Within r²SCAN, an O atom (bonded to 1 Ga and 3 Zn; 2.89 Å from the defect) at an O vacancy (charge +2; the missing O was bonded to 1 Ga and 2 Zn; nearest metals Zn at 2.0 Å, Zn at 2.0 Å, Ga at 2.6 Å, Ga at 2.9 Å and In at 3.7 Å) in amorphous InGaZnO4 (remark: not checked against measurements; a learned potential made the glass; includes a lasting rearrangement of the glass; without the cell's charged background, about 0.2 eV higher per unit of positive charge; with the core hole its sign may differ) is found to have an initial-state O 1s binding-energy shift (relative to its element's mean in the defect-free film) of 0.48 eV and an initial-state O 1s binding-energy shift (relative to the same atom without the defect) of 0.14 eV.